First-principles data

Within RPBE, a (112)-oriented TaCoNi2 surface in I4/mmm is found to have a RPBE adsorption energy of NH of -0.70 eV.